Calculated properties

orthorhombic Pd2TbSi (Pnma) by r2SCAN meta-GGA -> elastic constant (C11) 187 GPa, elastic constant (C12) 112 GPa, elastic constant (C13) 103 GPa, elastic constant (C22) 236 GPa, elastic constant (C23) 95.1 GPa, elastic constant (C33) 191 GPa
tetragonal Ga2CuRh (I-4m2) by r2SCAN meta-GGA -> elastic constant (C11) 225 GPa, elastic constant (C12) 193 GPa, elastic constant (C13) 104 GPa, elastic constant (C33) 243 GPa, elastic constant (C44) 65.7 GPa, elastic constant (C66) 109 GPa
CaCrAl11 (C2/m) by r2SCAN meta-GGA -> elastic constant (C44) 58.9 GPa, elastic constant (C55) 46.3 GPa, elastic constant (C66) 47.1 GPa, elastic constant (C15) -0.1 GPa, elastic constant (C25) -2.6 GPa, elastic constant (C35) 1.7 GPa
Ta2PtS6 (C2/m) by r2SCAN+rVV10 -> elastic constant (C11) 43.3 GPa, elastic constant (C12) 12.4 GPa, elastic constant (C13) 20.4 GPa, elastic constant (C22) 207 GPa, elastic constant (C23) 34.4 GPa, elastic constant (C33) 196 GPa
rhombohedral Bi6PbTe10 (R-3m) by r2SCAN+rVV10 -> elastic constant (C11) 70.9 GPa, elastic constant (C12) 18.8 GPa, elastic constant (C13) 19.9 GPa, elastic constant (C33) 34.6 GPa, elastic constant (C44) 22.1 GPa, elastic constant (C14) -11.5 GPa
HfTa2Nb3 (P4/mmm) by r2SCAN meta-GGA -> elastic constant (C11) 233 GPa, elastic constant (C12) 116 GPa, elastic constant (C13) 133 GPa, elastic constant (C33) 222 GPa, elastic constant (C44) 33.2 GPa, elastic constant (C66) 35.2 GPa
monoclinic Au2Cu4Pd3 (C2/m) by r2SCAN meta-GGA -> elastic constant (C46) -7.3 GPa
Mg4Rh2Bi5 (P2/m) by r2SCAN meta-GGA -> elastic constant (C11) 54.4 GPa, elastic constant (C12) 27.0 GPa, elastic constant (C13) 51.6 GPa, elastic constant (C22) 97.6 GPa, elastic constant (C23) 32.0 GPa, elastic constant (C33) 70.8 GPa
SrFeF5 (P21/c) by r2SCAN+U -> elastic constant (C11) 134 GPa, elastic constant (C12) 36.3 GPa, elastic constant (C13) 33.0 GPa, elastic constant (C22) 113 GPa, elastic constant (C23) 29.1 GPa, elastic constant (C33) 130 GPa
trigonal NbHg3F6 (P-31m) by r2SCAN+rVV10 -> elastic constant (C11) 64.2 GPa, elastic constant (C12) 40.4 GPa, elastic constant (C13) 10.4 GPa, elastic constant (C33) 108 GPa, elastic constant (C44) 0.0 GPa, elastic constant (C15) 1.9 GPa
orthorhombic Nb3Ti3Sb2 (Pmm2) by r2SCAN meta-GGA -> elastic constant (C44) 17.0 GPa, elastic constant (C55) 48.6 GPa, elastic constant (C66) 38.1 GPa
SrAu10Al2 (Fmmm) by r2SCAN meta-GGA -> elastic constant (C44) 37.6 GPa, elastic constant (C55) 23.7 GPa, elastic constant (C66) 5.5 GPa
triclinic BaCu2P2O8 (P-1) by r2SCAN meta-GGA -> elastic constant (C24) -13.6 GPa, elastic constant (C25) -1.2 GPa, elastic constant (C26) -8.0 GPa, elastic constant (C34) 9.4 GPa, elastic constant (C35) 0.8 GPa, elastic constant (C36) -3.3 GPa
orthorhombic Pd4Y3Ge4 (Immm) by r2SCAN meta-GGA -> elastic constant (C44) 62.5 GPa, elastic constant (C55) 61.1 GPa, elastic constant (C66) 72.9 GPa
hexagonal Ru6Ta7B8 (P6/m) by r2SCAN meta-GGA -> elastic constant (C11) 530 GPa, elastic constant (C12) 182 GPa, elastic constant (C13) 237 GPa, elastic constant (C33) 425 GPa, elastic constant (C44) 214 GPa
tetragonal Bi3Ca4Sr2O2 (I4/mmm) by r2SCAN+rVV10 -> elastic constant (C11) 66.7 GPa, elastic constant (C12) 53.3 GPa, elastic constant (C13) 27.0 GPa, elastic constant (C33) 77.7 GPa, elastic constant (C44) 22.3 GPa, elastic constant (C66) 51.8 GPa